Simulation summary

## monoclinic Ga2O3, Se_O defect, threefold (two octahedral Ga neighbors) O site, charge +2, Se relaxed off the site, no free-carrier scattering, 1e20 defects/cm³
PBEsol (partly with r2SCAN force constants) + T-matrix and Boltzmann transport results
remark: the same calculation in r2SCAN missed its lab check on dopants that give free carriers; the defect's scattering is probably a little low
average inverse relaxation time for phonon-defect scattering at 1.5 THz: 31 ns⁻¹
average inverse relaxation time for phonon-defect scattering at 2 THz: 110 ns⁻¹
average inverse relaxation time for phonon-defect scattering at 3 THz: 120 ns⁻¹
average inverse relaxation time for phonon-defect scattering at 4 THz: 130 ns⁻¹
average inverse relaxation time for phonon-defect scattering at 6 THz: 140 ns⁻¹